Simulation summary

the reaction NO* → N* + O* on Si-terminated IrSi(011) (axes b < a < c) by RPBE//rev-vdW-DF2 (remark: not checked against measurements) → reaction energy relative to isolated adsorbed species, without coadsorbate interactions -0.76 eV
orthorhombic ZrO₂ (space group Pbca, antipolar), clamped to the polar phase's (111) plane at -3% biaxial strain, in its own lowest orientation by HSE06 on r2SCAN+rVV10 geometries (remark: not checked against measurements) → calculated bandgap energy 5.5 eV
amorphous Si₃N₄ with 4.3 NH₂ and 4.3 NH per 100 Å² of surface, reaction N-H* + HfCp(NMe2)3 → N-Hf(C5H5)(NMe2)2* + HNMe2 (HfCp(NMe2)3 = (cyclopentadienyl)tris(dimethylamido)hafnium) at a full inhibitor layer of CF3COOH (bound by CF3COOH + NH2* → C2O2F3* + NH3; 3.4 per nm²), less one molecule per cell,, 1.16 nm² cell, gas at 10 Pa by transition-state theory on ωB97M-V//r2SCAN+rVV10 (remark: not checked against measurements; an unconfirmed saddle; its edge-sharing tetrahedra may be unusually reactive; one patch of a glass that a learned potential made; the slab has a lower form; with estimated vibrations) → Arrhenius activation energy at 250 °C, relative to the adsorbed state 1.42 eV, log10(k/s⁻¹) from the adsorbed state at 250 °C -4.9, log10(k_rev/s⁻¹) at 250 °C 10.7, log10 of the reaction probability at 250 °C -14.4
tetragonal (P42/nmc) HfO2 with La on 6.25% of the cation sites and F on 3.12% of the anion sites, stress-free, one quasi-random Hf30La2O62F2 cell by r2SCAN meta-GGA (remark: the same calculation in r2SCAN+rVV10 missed its lab check; the tetragonal cell is distorted, and is tetragonal only on average; linear only in small fields; functionals disagree widely) → average low-frequency dielectric constant at constant strain 30.2, minimum principal static dielectric constant (clamped, constant strain) 18.6, intermediate principal low-frequency dielectric constant at constant strain, ionic plus electronic 30.8, maximum principal value of the clamped static dielectric tensor (constant strain) 41.1
Mo(CH₃)Cl adsorbed on the Mo(110) surface by rev-vdW-DF2 → net atoms-in-molecules (AIM) charge of the adsorbate -0.58 e, ΔΦ_ads at an area of 1.12 nm² per adsorbate -0.34 eV, wavenumber of the stiffest harmonic adsorbate mode 2948 cm-1
asymmetric 52.2° grain boundary (3 -4 0)/(2 -11 10) (Σ75) in CsCl-type OsAl by r2SCAN meta-GGA (remark: not checked against measurements) → interfacial energy of the grain boundary 1.62 J/m²
hydroxylated α-Al₂O₃(0001) (15.3 bridging OH/nm²), surface O atom (bonded to H and 2 Al, and to Al of the adsorbate; donating an H bond to O; 0.2 Å above the adsorbate-free surface's top heavy atom) beside the adsorbed product of the step O-SiMe3* + Al2Me6 → O-Al2Me5* + SiMe4 (earlier: SiMe3(NMe2) binds at O-H and loses NMe2 as HNMe2), coverage 0.73 per nm² by r2SCAN+rVV10 (remark: the product may have lower forms) → d_O-H 0.99 Å, O-Al bond length (min) 1.88 Å, largest bond length d(O–Al) 2.27 Å, bond length between surface O and adsorbate Al 1.87 Å, H···O distance as donor D in D–H···O 1.81 Å
gaseous tetraethyltin (SnEt4), C atom (bonded to 3 H and C; one of 4 alike), isolated molecule by r2SCAN on r2SCAN+rVV10 geometries → Bader atomic charge q(C) in the electronic ground state 0.12 e, QTAIM charge of C in the presence of the core hole, including the hole's charge -1.07 e
cyclo[CCCHCHCCHCHCH](ads) → CCHCHCHCCHCHC(ads) on Rh(111) by rev-vdW-DF2 → C–C distance at the transition state (breaking bond) 1.95 Å, magnitude of the TS imaginary frequency with the slab atoms held fixed 526 cm-1, net Bader charge of the adsorbate at the transition state -0.64 e, zero-point energy correction to the forward activation energy -0.05 eV
freestanding TiO₂ thin film with (001) surfaces and 2 cation layers derived from the orthorhombic α-PbO₂-type structure (Pbcn), indexed on a 4.5 × 5.5 × 4.9 Å cell, bare by one-shot HSE06 on r2SCAN+rVV10 orbitals and geometries (remark: not checked against measurements; the film left that phase as it relaxed, and what it became depends on the search; one-shot gaps come out too wide in this compound; the k-mesh can miss a band edge) → EA (average of both surfaces) 3.54 eV, calculated bandgap energy (counting any surface states) 4.5 eV
amorphous In-Ga-Zn-O (In:Ga:Zn = 5:1:3), O atom (bonded to 2 In and 2 Zn; 3.85 Å from the defect) at interstitial H (charge +1; as a hydroxyl; nearest metals Zn at 2.4 Å, In at 2.7 Å, Ga at 2.8 Å, In at 2.8 Å and Zn at 3.0 Å) by LAK on r2SCAN geometries (remark: such values missed their lab check; a learned potential made the glass) → oxygen-17 quadrupolar coupling C_Q 1.79 MHz
hafnium mononitride (space group #225), randomly placed Si atoms on Hf sites, 2.9 per 100 lattice sites, or 6% of the Hf sites by DFT (PBEsol) → d_min(Si–Si) 2.87 Å, minimum Si–Hf nearest-neighbor distance 2.96 Å, minimum Si–N nearest-neighbor distance 1.82 Å, d_min(Hf–Hf) 3.10 Å, minimum Hf–N nearest-neighbor distance 2.19 Å, d_min(N–N) 2.73 Å